B3LYP-D4/C-PCM run on Si(GeH3)F2–H in an aqueous environment, before any attack on the bond shown by the dash finished: Si-H distance (bond to the leaving group) = 1.476 Å
r²SCAN+rVV10 run on Mo(110), with half a layer of O in threefold hollows (2×1), F atom (bonded to C; one of 3 alike) of intact adsorbed hexafluorobutadiene, coverage 0.89 per nm² (remark: a bond of the surface opens) finished: bond length F-C = 1.37 Å, height above the adsorbate-free surface's top heavy atom = 1.6 Å
r2SCAN run on Rh atom dissolved interstitially in amorphous HfSiO4, charge 0, mean over cells' lowest sites (remark: a learned potential made the glass) finished: Bader charge of Rh = 0.19 e, net spin moment = 1 μB
r²SCAN+rVV10//rev-vdW-DF2 run on dipalladium silicide (Pd2Si) (P-62m), (10-11) face, outer planes as cut: Pd/Pd/Pd/Pd at depths of 0.0/0.3/0.6/1.1 Å (remark: not checked against measurements) finished: work function = 4.61 eV; vs observed: Pd2Si (P-62m): work function = 5.1 eV
RPBE run on coincidence interface of tetragonal MoSi2(110) with bcc Ta(110), matched at 3:7 surface cells, rotated by 24.7°, Ta strained by 1.4% and -3.1% (remark: not checked against measurements; an idealized interface) finished: work of cleaving inside the MoSi2, leaving its interfacial layer attached = 3.43 J/m²
scalar-relativistic MP2 run on isolated neutral Ge–Pd diatomic system, lowest electronic state found, classical scattering by the repulsive part of the potential, by centre-of-mass energy (remark: not checked against measurements) finished: momentum-transfer cross section (at 100 eV) = 4.34 Å², momentum-transfer cross section (at 300 eV) = 2.83 Å²
LAK on r²SCAN geometries run on InGaZnO4 quenched into the amorphous state at 270 K ps⁻¹, O atom (bonded to 1 In, 1 Ga and 1 Zn; 3.31 Å from the defect) at interstitial H (charge -1; as a hydroxyl; nearest metals Ga at 2.4 Å, In at 2.5 Å, Zn at 2.6 Å, In at 2.7 Å and Zn at 2.7 Å) (remark: such values missed their lab check; a learned potential made the glass; it may ionize in a larger cell; metals trap two of the electrons, and in HSE06 such forms are almost never as stable as charge +1; includes a lasting rearrangement of the glass) finished: quadrupole coupling C_Q of ¹⁷O = 4.85 MHz
r²SCAN+rVV10 on rescaled r²SCAN geometries run on titanium disilicide (TiSi2) (Fddd), Cl bound to the Ti vacancy, Cl next to 4 Ti and 6 Si, one Si atom moved from its own site to a site of Ti (remark: not checked against measurements) finished: binding energy of interstitial Cl to the vacancy (positive if they attract, without zero-point energy) = 2.72 eV, binding energy of interstitial Cl to the vacancy (positive if they attract, with zero-point energy from r2SCAN) = 2.72 eV
harmonic transition-state theory on optB88-vdW//rev-vdW-DF2 run on conversion of surface-bound H2 to 2 H adatoms on the Ru(0001) facet with an EtCp surface density of 1.3 per nm², 1.59 nm² cell (remark: the same calculation in rev-vdW-DF2 missed its lab check on clean surfaces' barriers; an adsorbed state may be short-lived) finished: log10 of the forward rate constant in s⁻¹ (200 °C) = 13.0, log10 of the forward rate constant in s⁻¹ (300 °C) = 13.1, log10 of the forward rate constant in s⁻¹ (400 °C) = 13.1
r²SCAN ΔSCF on r²SCAN+rVV10 geometries run on HfO2(-111) (monoclinic, hydroxylated, 2.3 terminal OH nm⁻² + 2.3 bridging OH nm⁻²), Hf atom (bonded to 4 Cl, and to 2 O of the surface) of intact adsorbed HfCl4, coverage 0.76 per nm² (remark: its lab check passed, but had no case like this; partly dissociated, with a bond stretched by over 18%; at best metastable, as a reacted form is lower; a bond of the surface opens; less sure for a transition metal in a compound) finished: core-level Hf 4f7/2 binding-energy shift (relative to the substrate's own line) = 0.68 eV, initial-state part of the Hf 4f7/2 shift (relative to the substrate's own line) = 0.54 eV, final-state (screening) part of the Hf 4f7/2 shift (relative to the substrate's own line) = 0.14 eV
transition-state theory on optB88-vdW//r²SCAN+rVV10 (no better than guessing on published processes) run on pristine W(110) compared with an amorphous Si3N4 surface carrying 4.3 NH2 and 4.3 NH groups per nm², initial uptake of Si2Cl6 after the inhibitor (dimethylamino)trimethylsilane (100 Pa; a full layer wherever it stays), precursor at 10 Pa (remark: r2SCAN+rVV10 missed its lab check on sticking probabilities; first steps on ideal surfaces, not a film's selectivity; one patch of a glass that a learned potential made; the slab has a lower form; this approach missed its lab check on selectivity; uptake on W(110) is rough) finished: log10 of the uptake rate on W(110) over that on Si3N4 (250 °C) = -8.6, log10 of the uptake rate on W(110) over that on Si3N4 (400 °C) = -6.4, log10 of the uptake rate on W(110) over that on Si3N4 (550 °C) = 1.0
PBEsol run on trititanium aluminide (Ti3Al) (P6_3/mmc), Al randomly substituted for Ti, 6.2 per 100 lattice sites, or 8% of the Ti sites finished: shortest distance from Al to the nearest Al = 2.77 Å, shortest distance from Al to the nearest Ti = 2.73 Å, shortest distance from Ti to the nearest Ti = 2.72 Å
r²SCAN+rVV10 run on vitreous Hf2Si2O5N2, reaction Hf-N + H2O → Hf-OH + H-N of one molecule with one Hf-N bond, at one 2.08 Å bond picked for a low transition state and for a low product, with the attacked Hf bonded to 3 N and 2 O, and the leaving N to 1 Si and 2 Hf at angles of 97° and 117° to the bond, with the molecule beside it, before it reacts (remark: a learned potential made the glass; other bonds change too) finished: Bader charge of the attacked Hf = 2.45 e, Bader charge of the leaving N = -1.97 e, Bader charge of the molecule's O = -1.35 e, Bader charge of the transferred H = 0.62 e
r2SCAN run on copper (Cu) (Fm-3m), Zr_Cu + O_i defect complex, 108-site supercell, 4.14 Å apart, sharing 1 host neighbour, O beside 6 Cu (remark: not checked against measurements) finished: binding energy (positive if they attract) = 0.049 eV
harmonic transition-state theory on r²SCAN+rVV10//rev-vdW-DF2 run on reaction Ni(CO)4* → Ni(CO)3* + CO* on Al/Ni-terminated NiAl(110) precovered with 3.2 CH3 per nm², 0.94 nm² cell (remark: the same calculation in rev-vdW-DF2 missed its lab check on clean surfaces' barriers; it may split as it lands; may be too fast, as any rise to the separated fragments isn't counted) finished: log10 of the forward rate constant in s⁻¹ (200 °C) = 11.2, log10 of the forward rate constant in s⁻¹ (300 °C) = 11.4, log10 of the forward rate constant in s⁻¹ (400 °C) = 11.6
r2SCAN run on fluorine incorporated in place of oxygen in the amorphous In2O3 network, at an O site originally bonded to In at 2.12 Å, In at 2.13 Å, In at 2.26 Å, In at 2.36 Å (remark: a learned potential made the glass; not checked against measurements; one site in one model) finished: reaction energy of filling the O vacancy (negative if favourable) (from ½F2, charge 0 when empty and +1 when filled, Fermi level at the conduction band minimum) = -5.09 eV, reaction energy of filling the O vacancy (negative if favourable) (from ½F2, charge +2 when empty and +1 when filled, Fermi level at the conduction band minimum) = -4.36 eV
scalar-relativistic ωB97M-V run on isolated neutral Rb–Xe diatomic system, lowest electronic state found, relative to the separate atoms (remark: not checked against measurements) finished: interaction energy (1.3 Å apart) = 96.63 eV, interaction energy (1.4 Å apart) = 70.67 eV, interaction energy (1.5 Å apart) = 52.58 eV, interaction energy (1.6 Å apart) = 39.13 eV, interaction energy (1.8 Å apart) = 21.99 eV, interaction energy (2 Å apart) = 12.30 eV
HSE06 run on La–Y co-doped polar o-phase ZrO2 (Pca2_1) with La on 3.12% and Y on 3.12% of cation sites, compensated by vacancies on 1.56% of O sites, stress-free, one quasi-random Zr30LaYO63 cell, single domain, axis 1 the long one and 3 along the polarization as counted from fluorite (remark: not checked against measurements) finished: piezoelectric constant d33 = -1.8 pm/V, piezoelectric constant d31 = -3.6 pm/V, piezoelectric constant d32 = -3.2 pm/V, piezoelectric constant d15 = -4.2 pm/V, piezoelectric constant d24 = 7.0 pm/V, piezoelectric constant d33,f of a clamped film (along c) = -3.81 pm/V
transition-state theory on rev-vdW-DF2 with r²SCAN+rVV10's prefactor run on Au monomer on bare GaN(10-10) (remark: the same calculation in r2SCAN+rVV10 missed its lab check on barriers) finished: rate per path of hopping in the easiest direction (25 °C) = 1.1e+06 s⁻¹, rate per path of hopping in the easiest direction (100 °C) = 2.4e+07 s⁻¹, rate per path of hopping in the easiest direction (250 °C) = 8.2e+08 s⁻¹, rate per path of hopping in the easiest direction (400 °C) = 5.7e+09 s⁻¹
CCSD(T)//ωB97X-D3(BJ) run on the gas-phase dissociative ionization e⁻ + SiHFCl2 → SiHFCl + Cl⁺ + 2 e⁻ (remark: not checked against measurements) finished: thermochemical threshold energy at 0 K = 17.78 eV
ωB97X-D3(BJ) run on exchange reaction ReCl5(g) + AlH3(g) → ReHCl4(g) + AlH2Cl(g) finished: reaction entropy at 298 K and 1 bar = 32.3 J/(mol K), zero-point contribution to the reaction enthalpy = 6.4 kJ/mol
scalar-relativistic r²SCAN run on isolated neutral Co–Zr diatomic system, lowest electronic state found, relative to the separate atoms (remark: not checked against measurements) finished: interaction energy (0.6 Å apart) = 969.2 eV, interaction energy (0.7 Å apart) = 529.8 eV, interaction energy (0.8 Å apart) = 291.5 eV
rev-vdW-DF2//r²SCAN+rVV10 run on bare TiN(100), full inhibitor layer of 1,2,4-triazole (bound by triazole → C2H2N3* + ½ H2), 1.78 nm² cell, 5.6 molecules per nm² (remark: r2SCAN+rVV10 missed its lab check on layers' densities and losses) finished: mean reaction energy per molecule = -1.62 eV, reaction energy of putting back the most weakly held molecule = -1.24 eV
HSE06 on r²SCAN+rVV10 geometries run on Ba4Zr3O10 member of the Ruddlesden-Popper homologous series, stress-free (remark: not checked against measurements) finished: energy relative to 3 perovskite BaZrO3 + 1 rock-salt BaO = -207.7 meV per formula unit